{"formula": "ordered GaTe0.5Se0.5", "sg": "P-3m1, #164", "case": "neutral Ga-site vacancy (next to 1 Ga and 3 Te), supercell of 32 atoms", "xc": "PBE+D3(BJ)", "average outward breathing displacement of the defect's nearest neighbours [angstrom]": -0.290, "maximum displacement of a host atom from its unrelaxed position [angstrom]": 1.391}